r2SCAN+rVV10 predicts that a Sn substitutional on In (Sn_In) (site 2 of 4) in In4NAs3 (No. 4) (1 in 16) has a total spin magnetic moment of the cell of 0.930 μ_B and a maximum local spin moment of 0.132 μ_B. DFT-PBEsol gives Cd substituting for Tl (site 1 of 2) in Tl6SBr4 (P4/mnc) (1 in 24) (remark: doubtful) a total spin magnetic moment of the cell of 0.500 μ_B and a maximum local spin moment of 0.107 μ_B. optB86b-vdW gives a neutral missing Sc atom (V_Sc) (13-fold site) in Mg3Sc4Rh (No. 123) (32-atom cell) (remark: doubtful: a missing or small moment may come from starting with too little spin, or none) a total spin magnetic moment of the cell of 0.008 μ_B and a maximum local spin moment of 0.008 μ_B. MS0 predicts that a neutral Sb vacancy (3-fold site) in Ba3Sc2Sb4 (C2/m) (36-atom cell) has a total spin magnetic moment of the cell of 1.002 μ_B and a maximum local spin moment of 0.152 μ_B. BEEF-vdW gives Ge substituting for Al (site 4 of 6) in RhCo2Ni3Al6 (P4mm) (1 in 24) (remark: doubtful) a total spin magnetic moment of the cell of 2.157 μ_B. DFT-HSE06 gives a neutral missing Sb atom (V_Sb) (site 2 of 7) in GaAl6Sb7 (No. 160) (42-atom cell) (remark: doubtful) a total spin magnetic moment of the cell of 0.500 μ_B and a maximum local spin moment of 0.042 μ_B. DFT (LDA) gives an In substitutional on Pb (In_Pb) (site 1 of 2) in Pb3SnO6 (No. 148) (8.33% In) (remark: doubtful: the moment doesn't fit the electron count, so bands are partly filled on this k-mesh) a total spin magnetic moment of the cell of 0.589 μ_B and a maximum local spin moment of 0.021 μ_B. mBEEF gives a Pb substitutional on B (Pb_B) in CuBC4N4 (No. 215) (1 in 4) a total spin magnetic moment of the cell of 1 μ_B and a maximum local spin moment of 0.283 μ_B. DFT-r2SCAN predicts that a Sb substitutional on S (Sb_S) (next to 1 Bi and 2 In) in Bi2InS4I (No. 12) (1 in 24) has a total spin magnetic moment of the cell of 1 μ_B and a maximum local spin moment of 0.205 μ_B. LDA+U gives Li substituting for Ga in α-Ga2O3 (R-3c) (1 in 16) a total spin magnetic moment of the cell of 2 μ_B and a maximum local spin moment of 0.261 μ_B. r2SCAN+rVV10 predicts that a Pb substitutional on Tl (Pb_Tl) in Tl2ReCl6 (No. 225) (1 in 8) (remark: not the ground state) has a total spin magnetic moment of the cell of 11 μ_B and a maximum local spin moment of 1.854 μ_B. AM05 gives Ti substituting for V in SrAgVO4 (P21/m) (1 in 4) a total spin magnetic moment of the cell of 0.995 μ_B and a maximum local spin moment of 0.227 μ_B. DFT-PBEsol predicts that a Na substitutional on Gd (Na_Gd) in A-Gd2O3 (25% Na) has a total spin magnetic moment of the cell of 19 μ_B and a maximum local spin moment of 6.817 μ_B. DFT-PBEsol predicts that Zr at a substitutional site (Zr_Co) in Co (No. 225) (1 in 27) (remark: doubtful) has a total spin magnetic moment of the cell of 39.33 μ_B. DFT-PBEsol gives Nb substituting for Mg in antifluorite Mg2Ge (Fm-3m) (1 in 32) (remark: doubtful: the moment doesn't fit the electron count, so bands are partly filled on this k-mesh) a total spin magnetic moment of the cell of 1.296 μ_B and a maximum local spin moment of 0.538 μ_B. DFT-PBEsol gives a neutral interstitial Cu atom (Cu_i) in Lu2Te3 (No. 148) (30-atom cell) (remark: doubtful) a total spin magnetic moment of the cell of 0.110 μ_B and a maximum local spin moment of 0.014 μ_B. DFT-PBEsol gives a C substitutional on O (C_O) in hafnon (HfSiO4) (1 in 24) a total spin magnetic moment of the cell of 2 μ_B and a maximum local spin moment of 0.728 μ_B. DFT-PBEsol predicts that a Ni substitutional on Mg (Ni_Mg) in MgAl2O4 spinel (1 in 8) has a total spin magnetic moment of the cell of 2 μ_B and a maximum local spin moment of 1.521 μ_B. DFT-PBEsol predicts that Sb substituting for Ni (site 2 of 2) in NiWO4 (C2/m) (1 in 4) has a total spin magnetic moment of the cell of 5 μ_B and a maximum local spin moment of 1.419 μ_B. TASK gives a neutral Fe self-interstitial (Fe_i) in Zr2FePtSb2 (No. 122) (24-atom cell) (remark: doubtful) a total spin magnetic moment of the cell of 2 μ_B. DFT (LDA) gives a neutral F self-interstitial (F_i) in AcGaF6 (No. 166) (24-atom cell) a total spin magnetic moment of the cell of 1 μ_B and a maximum local spin moment of 0.409 μ_B. TM gives a Nb substitutional on Al (Nb_Al) (site 3 of 3) in Al4CO4 (No. 36) (4.17% Nb) a total spin magnetic moment of the cell of 2.001 μ_B. DFT-r2SCAN predicts that a Si substitutional on N (Si_N) (site 3 of 4) in Ga3N2P (No. 8) (1 in 12) has a total spin magnetic moment of the cell of 0.925 μ_B and a maximum local spin moment of 0.195 μ_B. optPBE-vdW predicts that a neutral B self-interstitial (B_i) in Ga2AlB3As6 (No. 8) (48-atom cell) (remark: doubtful: the moment doesn't fit the electron count, so bands are partly filled on this k-mesh) has a total spin magnetic moment of the cell of 0.682 μ_B and a maximum local spin moment of 0.172 μ_B.